First-principles data

vacuum-separated HfO$_{2}$ (100) slab containing 6 cation planes and constructed from the nonpolar orthorhombic structure (space group Pbcn), indexing cell: 4.9 × 5.7 × 5.2 Å, in-plane lattice: relaxed, reference area: as cut, surfaces: bare
functional: r2SCAN+rVV10
remark: not checked against measurements
E$_{surf}$ (mean of both faces): 2.28 J/m2
relative energy with the bulk monoclinic (P21/c) phase set to zero: 826.0 meV per cation
E(parent bulk) − E(monoclinic P21/c bulk): 120.4 meV per cation
magnitude of the vacuum-level offset between the two faces: 0.00 eV